Computed values

According to PBEsol ΔSCF on r2SCAN+rVV10 geometries, a C atom (bonded to H and 2 C; one of 3 alike) of intact adsorbed pyridine on amorphous Al2O3 surface at a coverage of 7.2 F atoms per nm² (adsorbate coverage of 0.90 per nm²) (remark: not checked against measurements; one small patch, and a learned potential made the glass; the surface is metastable, as it has a lower form) has a core-level C 1s binding-energy shift (relative to C bonded to H and 2 C in gaseous pyridine, 1.39 and 1.39 Å from its heavy neighbours) of 1.27 eV.
At the r2SCAN ΔSCF on r2SCAN+rVV10 geometries level, a C atom (in C4H10Al; bonded to 2 H, C and Al; C-C 1.54 Å, C-Al 1.96 Å) of the adsorbed product of the step O-H* + AlEt3 → O-AlEt2* + C2H6 on α-cristobalite SiO2(101) with 4.9 single silanols per nm² (coverage 0.61 per nm²) (remark: not checked against measurements; the product may have lower forms) shows a ΔBE(C 1s) vs. C bonded to 2 H, C and Al in AlEt3(g) of -0.76 eV, an initial-state part of the C 1s shift (relative to C bonded to 2 H, C and Al in gaseous AlEt3) of -0.25 eV and a final-state (screening) part of the C 1s shift (relative to C bonded to 2 H, C and Al in gaseous AlEt3) of -0.51 eV.
According to RPBE ΔSCF on r2SCAN+rVV10 geometries, a C atom (in CO; bonded to O, and to Ir of the surface) of reacted CoCp(CO)2 (split into C6H5CoO (on Ir) and CO (on Ir)) on Ir(111), with a quarter layer of O in fcc hollows (2×2) (coverage 0.98 per nm²) (remark: not checked against measurements; other products may be lower) has a C 1s core-level shift relative to C bonded to O and Co in gas-phase CoCp(CO)2, after adding the work function of the adsorbate-free surface of -1.08 eV.
According to r2SCAN ΔSCF on r2SCAN+rVV10 geometries, a C atom (in C3H12HfN3; bonded to 2 H, N and C) of the adsorbed product of the step N-Hf(NH2)(NEtMe)2* + NH3 → N-Hf(NH2)2(NEtMe)* + HNEtMe (earlier: Hf(NEtMe)4 binds at N-H and loses NEtMe as HNEtMe, then NH3 replaces the grafted group's NEtMe with NH2, releasing HNEtMe) on NH2/NH-terminated β-Si3N4(0001) with 6.0 NH2 nm⁻² and 6.0 NH nm⁻² (adsorbate coverage of 0.67 per nm²) (remark: not checked against measurements; the product may have lower forms) has a shift in C 1s core binding energy relative to carbon attached to 2 H, N and another C in Hf(NMeEt)4 gas of -1.35 eV, an initial-state part of the C 1s shift (relative to C bonded to 2 H, N and C in gaseous Hf(NEtMe)4) of -0.56 eV and a final-state (screening) part of the C 1s shift (relative to C bonded to 2 H, N and C in gaseous Hf(NEtMe)4) of -0.79 eV.
According to r2SCAN ΔSCF on r2SCAN+rVV10 geometries, a C atom (in C5MoO5; bonded to O and Mo; one of 2 alike) of reacted Mo(CO)6 (split into C5MoO5 (on Co) and CO (on Co)) on bare Co(0001) (coverage 1.19 per nm²) (remark: not checked against measurements; other products may be lower) has a C 1s core-level shift (work function of the adsorbate-free surface added) with respect to C bound to O and Mo in gaseous molybdenum hexacarbonyl of -2.52 eV, an initial-state part of the C 1s shift (relative to C bonded to O and Mo in gaseous hexacarbonylmolybdenum, after adding the adsorbate-free surface's work function) of -0.01 eV and a final-state (screening) part of the C 1s shift (relative to C bonded to O and Mo in gaseous hexacarbonylmolybdenum, after adding the adsorbate-free surface's work function) of -2.51 eV.
At the PBEsol ΔSCF on r2SCAN+rVV10 geometries level, a C atom (in C4H12NSi; bonded to 3 H and Si; one of 2 alike) of reacted SiMe2(NMe2)2 (split into C4H12NSi (on Hf and O) and C2H6N (on Hf)) on bare m-HfO2(-111) surface (adsorbate coverage of 0.76 per nm²) (remark: not checked against measurements; other products may be lower) shows a C 1s CLS (ref.: C bonded to 3 H and 1 Si in BDMADMS gas) of 0.29 eV.
At the PBEsol ΔSCF on r2SCAN+rVV10 geometries level, a C atom (bonded to 3 C, and to 2 Ru of the surface) of intact adsorbed benzaldehyde on Ru(0001), with a quarter layer of O in hcp hollows (2×2) (coverage 0.99 per nm²) (remark: not checked against measurements; a bond of the surface opens) shows a core-level C 1s binding-energy shift (relative to C bonded to 3 C in gaseous benzaldehyde, after adding the adsorbate-free surface's work function) of -1.06 eV.
According to RPBE ΔSCF on r2SCAN+rVV10 geometries, a C atom (bonded to 3 F and C) of intact adsorbed CF3COOH on pristine Rh(111) (adsorbate coverage of 1.01 per nm²) (remark: not checked against measurements) has a vacuum-referenced C 1s binding-energy shift (work function of the adsorbate-free surface added) vs. gas-phase CF3COOH (C bonded to 3 F and C) of -2.92 eV.
According to PBEsol ΔSCF on r2SCAN+rVV10 geometries, a C atom (bonded to 2 O and C) of intact adsorbed acetic acid on clean (110) surface of GaAs (adsorbate coverage of 0.74 per nm²) (remark: not checked against measurements; less sure, as electrons probably drifted into a level that the hole pulls down) has a C 1s CLS vs. the C site with 2 O and one C as bonded neighbors in gas-phase AcOH of -1.81 eV.
At the r2SCAN ΔSCF on r2SCAN+rVV10 geometries level, a C atom (in C4H8O; bonded to 3 H and C) of reacted butanal (turned into C4H9O2 (with OH from the slab, on Ti)) on TiN(111), with a full layer of O in the places of the next N, and H on one O in three (coverage 1.08 per nm²) (remark: not checked against measurements; an idealized termination; other products may be lower; the hole is probably overscreened in this small cell) shows a core-level C 1s binding-energy shift (relative to C bonded to 3 H and C in gaseous butanal, after adding the adsorbate-free surface's work function) of -1.69 eV and a final-state (screening) part of the C 1s shift (relative to C bonded to 3 H and C in gaseous butanal, after adding the adsorbate-free surface's work function) of -1.13 eV.
According to PBEsol ΔSCF on r2SCAN+rVV10 geometries, a C atom (bonded to 3 H and N; one of 8 alike) of intact adsorbed Ti(NMe2)4 on Si-terminated bare CoSi2(111) surface (outermost trilayer Si-Co-Si) (adsorbate coverage of 0.91 per nm²) (remark: not checked against measurements) has a C 1s binding energy shift with respect to C bound to 3 H and one N in gas-phase TDMAT (work function of the adsorbate-free surface added) of -0.17 eV.
According to r2SCAN ΔSCF on r2SCAN+rVV10 geometries, a C atom (bonded to 2 H, C and Ru, and to 3 Mo of the surface) of intact adsorbed (2,4-dimethylpentadienyl)(ethylcyclopentadienyl)ruthenium on pristine Mo(110) (adsorbate coverage of 0.89 per nm²) (remark: not checked against measurements; partly dissociated, with a bond stretched by over 18%) has a core-level C 1s binding-energy shift (relative to C bonded to 2 H, C and Ru in gaseous Ru(EtCp)(dmpd), after adding the adsorbate-free surface's work function) of 0.54 eV, an initial-state part of the C 1s shift (relative to C bonded to 2 H, C and Ru in gaseous Ru(EtCp)(dmpd), after adding the adsorbate-free surface's work function) of 3.22 eV and a final-state (screening) part of the C 1s shift (relative to C bonded to 2 H, C and Ru in gaseous Ru(EtCp)(dmpd), after adding the adsorbate-free surface's work function) of -2.68 eV.
At the HSE06 ΔSCF on r2SCAN+rVV10 geometries level, a C atom (in C2H6Al; bonded to 3 H and Al; one of 2 alike) of reacted AlMe3 (split into C2H6Al (on Si) and CH3 (on Si)) on bare Si(100), with buckled dimers (p(2×2)) (coverage 0.85 per nm²) (remark: not checked against measurements; other products may be lower) shows a C 1s core-electron binding energy shift (ΔCEBE) relative to C attached to 3 H and Al in an isolated Al(CH3)3 molecule of -1.42 eV.
At the HSE06 ΔSCF on r2SCAN+rVV10 geometries level, a C atom (in C2H5S; bonded to 2 H, C and S) of reacted EtSH (split into C2H5S (on In) and H (on O)) on In2O3(111) (bixbyite, clean surface) (adsorbate coverage of 0.56 per nm²) (remark: not checked against measurements; other products may be lower) shows a core-level C 1s binding-energy shift (relative to C bonded to 2 H, C and S in gaseous EtSH) of -1.04 eV.
According to PBEsol ΔSCF on r2SCAN+rVV10 geometries, a C atom (in C2H3O2; bonded to 3 H and C) of reacted acetic acid (split into C2H3O2 (on Y) and H (on O)) on Y2O3(111) (bixbyite, clean surface) (adsorbate coverage of 0.52 per nm²) (remark: not checked against measurements; other products may be lower) has a C 1s CLS vs. the C site with 3 H and one C as bonded neighbors in gas-phase AcOH of -1.09 eV.
At the HSE06 ΔSCF on r2SCAN geometries level, the hydrogen–germanium complex (H(i)–Ge(C)) in C (Fd-3m, no. 227) (charge +1, atom: C with 3 C at 1.51 to 1.52 Å and 1 Ge at 1.77 Å, 1.8 Å from the defect) (remark: such values missed their lab check) shows a C 1s BE shift vs. pristine crystal of -0.46 eV.
According to HSE06 ΔSCF on r2SCAN geometries, Ta on Si's site in 4H-SiC (P63mc) (4H polytype, charge +1, on the Si site with 4 C at 1.88 to 1.89 Å, atom: C with 3 Si at 1.88 to 1.89 Å and 1 Ta at 2.02 Å, 2.0 Å from the defect) (remark: such values missed their lab check) has a C 1s binding energy shift with respect to the corresponding site in the pristine bulk of 0.32 eV and a C 1s core-level binding energy shift relative to the average over C sites in the perfect crystal of 0.29 eV.
According to PBEsol ΔSCF on r2SCAN+rVV10 geometries, a C atom (bonded to 3 H and C) of intact adsorbed EtSH on pristine Al(111) (adsorbate coverage of 0.91 per nm²) (remark: not checked against measurements; the hole is probably overscreened in this small cell) has a core-level C 1s binding-energy shift (relative to C bonded to 3 H and C in gaseous EtSH, after adding the adsorbate-free surface's work function) of -1.15 eV.